First-principles data

An As-on-Se substitution (AsSe) (site 1 of 2) in a sheet of ZrSe2I2 (1 out of 12) was studied in HSE06, where its ionization potential equals 5.82 eV.

CsVS2 [C2/c] was studied in r2SCAN, where its lattice constant a equals 7.476 Å, its lattice constant b equals 12.55 Å, its lattice constant c equals 5.566 Å, its density equals 3.385 g/cm³, its mean distance to the nearest neighbour equals 2.583 Å and its β of the conventional cell equals 111.3 °.

A sheet of TiGeTe4 was studied in LDA, where its electron affinity equals 4.43 eV.

Within AM05, Pd9SnPb2 [P-3m1] is found to have a formation energy of -0.34 eV per atom.